Crystal & Space group & Case & Functional & Electron affinity [eV] \\
\hline
CaBi2PdO6 & R3 & (01-12) surface, ending in 2 O over Ca, from the bulk band edges & r2SCAN & 2.71 \\
Sr₂ZnTeO₆ & C2/m & (001) slab, outermost layer a half-occupied layer of Zn, subsurface O, from the bulk band edges & HSE06 & 2.60 \\
C₆H₆CuN₅ & Pmmn & (001) slab, outermost layer N, subsurface 2 C, 2 N (out of N₂H₂), 2 H (out of N₂H₂), Cu, C₂H₄ and 2 N, from the bulk band edges & HSE06 & 2.03 \\
beta-magnesium pyrovanadate & - & (001) slab, outermost layer O, subsurface O, Mg and V, from the bulk band edges & r2SCAN & 4.41 \\